With RPBE on r²SCAN geometries, we obtain for Mn_i diffusion in hexagonal hafnium diboride (P6/mmm) (remark: not checked against measurements; may not be converged with the cell's size) a dissolution energy of Mn at the rate-limiting saddle point (reference: bulk manganese) of 9.97 eV. With PBEsol on r²SCAN geometries, we obtain for In_i diffusion in hexagonal titanium diboride (P6/mmm) (remark: not checked against measurements; may not be converged with the cell's size) a dissolution energy of In at the rate-limiting saddle point (reference: bulk indium) of 16.94 eV.